Simulation summary

ordered ScIn₀.₅Ga₀.₅S₃ [Pm] by r2SCAN+rVV10 -> volume 23.6 Å3/atom
C₃Ge₂Si₅ [I4̄m2], under biaxial strain of +0.8% in the (001) plane by HSE06 -> volume 14.0 Å3/atom
AsClSe [P3m1] by PET-MAD-S 1.6+D3(BJ) (machine-learned potential) -> volume 23.7 Å3/atom
AlMgNi₂ [P4/mmm] by TM -> volume 12.6 Å3/atom
PbSe₂ [I4/mcm], under 1 GPa by LDA -> volume 25.1 Å3/atom
ordered Mg₀.₅Hg₀.₅S [R3̄m], under biaxial strain of +1% in the (0001) plane by SCAN+rVV10 -> volume 24.0 Å3/atom
ordered Cd₀.₂Hg₀.₆Zn₀.₂Te [R3m] by SOGGA11 -> volume 37.1 Å3/atom
ordered Zn₀.₂₅Cd₀.₇₅Te [Pmm2] by PBEsol -> volume 32.5 Å3/atom
ordered AlAs₀.₅P₀.₂₅Sb₀.₂₅ [I4̄] by GFN1-xTB (tight binding) -> volume 22.3 Å3/atom
ordered Cd₀.₂₅Zn₀.₇₅S [R3m], under 0.5 GPa by r2SCAN -> volume 20.8 Å3/atom
Al₃Hf₃Si₂Zn [P6̄2m] by LDA -> volume 15.8 Å3/atom
AgGaI4 [I-4] by PBEsol -> volume 38.4 Å3/atom
AgF₆KSi [P312] by PET-MAD-S 1.6 (machine-learned potential) -> volume 15.9 Å3/atom
CaCl₄Cu₂ [P4̄2m] by PBEsol -> volume 24.0 Å3/atom
ClY [C2/m] by optPBE-vdW -> volume 28.4 Å3/atom
GaOSr₃ [Pm3̄m] by HSE06 -> volume 27.1 Å3/atom